DFT results

[optB88-vdW//rev-vdW-DF2] the reaction AlH3(N(CH3)3)* → AlH3* + N(CH3)3* on Al-terminated γ-TiAl(110) precovered with 3.7 N(CH3)2 per nm², 1.37 nm² cell (remark: the same calculation in rev-vdW-DF2 missed its lab check on clean surfaces' barriers; the layer rearranges into a higher form than its reference, and a lower one may exist; an adsorbed state may be short-lived; the barrier may be far too high, as the path may not begin at the reactant's lowest pose; the barrier may be far too high, as the top wasn't joined to the reactant; no saddle, as the path falls straight to the products): energy of the proposed path's top above the adsorbed reactant = 0.49 eV
[optB88-vdW//rev-vdW-DF2] the reaction Hf(NH)F* → Hf(HF)N* on Hf/N-terminated HfN(100) (remark: the same calculation in rev-vdW-DF2 missed its lab check; probably too high; no saddle, and the path may rise further; a reactant or product has no intact minimum): energy of the proposed path's top above the adsorbed reactant = 3.10 eV
[optB88-vdW//rev-vdW-DF2] reaction AlH(CH₃)₂* → AlH(CH₃)* + CH₃* on Al/Rh-terminated RhAl(110) precovered with 5.9 Cl per nm², in-plane cell area 1.01 nm² (remark: the same calculation in rev-vdW-DF2 missed its lab check on clean surfaces' barriers; a bond is so stretched that an adsorbate may be little more than its pieces; the layer rearranges into a higher form than its reference, and a lower one may exist; it may split as it lands; no saddle, and the path may rise further): energy of the proposed path's top above the adsorbed reactant = 0.35 eV
[optB88-vdW//rev-vdW-DF2] reaction Co(CH3CH(CH3)NC(CH2)NCH(CH3)CH3)(iPr-amd)* → Co(iPr-amd)* + CH3CH(CH3)NC(CH2)NCH(CH3)CH3* on Co/Si-terminated CoSi2(110), iPr-amd: N,N'-diisopropylacetamidinate (remark: the same calculation in rev-vdW-DF2 missed its lab check; no saddle was found on the path): energy of the proposed path's top above the adsorbed reactant = 0.19 eV
[optB88-vdW//rev-vdW-DF2] reaction Ir(C2H4)2(Cp)* → Ir(cyclo[CCHCHCHCH])(C2H4)2* + H* on Ir(111) (remark: the same calculation in rev-vdW-DF2 missed its lab check; the barrier may be too low, as DFT didn't follow the whole path; no saddle, as the path falls straight to the products): energy of the proposed path's top above the adsorbed reactant = 0.18 eV
[RPBE//rev-vdW-DF2] the reaction RhCl3* → RhCl2* + Cl* on Rh(111) precovered with 5.0 C2H5 per nm², 1.01 nm² cell (remark: an adsorbed state may be short-lived; it may split as it lands; no saddle, and the path may rise further): energy of the proposed path's top above the adsorbed reactant = 0.27 eV
[r2SCAN+rVV10//rev-vdW-DF2] adsorbed SiH₄ → adsorbed SiH₃ + adsorbed H on Ni/Si-terminated NiSi(111) bearing 1.3 iPr-amd ligands per nm², 1.54 nm² cell, iPr-amd: N,N'-diisopropylacetamidinate (remark: the same calculation in rev-vdW-DF2 missed its lab check on clean surfaces' barriers; an adsorbed state may be short-lived; no saddle was found on the path; the top lies below the separated reactants or products): energy of the proposed path's top above the adsorbed reactant = -0.20 eV
[r2SCAN+rVV10//rev-vdW-DF2] reaction Ti(CH3)2Cp2* → Ti(CH3)Cp2* + CH3* on Si-terminated C54-TiSi2(111) precovered with 8.8 Cl per nm², in-plane cell area 1.82 nm² (remark: the same calculation in rev-vdW-DF2 missed its lab check on clean surfaces' barriers; the surface itself rearranges; the layer rearranges into a lower form than its reference; the barrier may be far too high, as the path may not begin at the reactant's lowest pose; counts from the reactant's rearranged layer; the top may be too high, as its layer is in a higher form than the reactant's; may include a further rebuilding of the surface; no saddle, and the path may rise further): energy of the proposed path's top above the adsorbed reactant = 0.83 eV
[rev-vdW-DF2] bond cleavage in SiH(CH₃)₃* to yield Si(CH₃)₃* and H* on Ru(0001) with an acetylacetonate adlayer of 2.5 ligands nm⁻², 1.59 nm² cell, acac: acetylacetonate (remark: this method missed its lab check on clean surfaces' barriers; the barrier may be far too high, as the top wasn't joined to the reactant; no saddle, as the path falls straight to the products): energy of the proposed path's top above the adsorbed reactant = 0.42 eV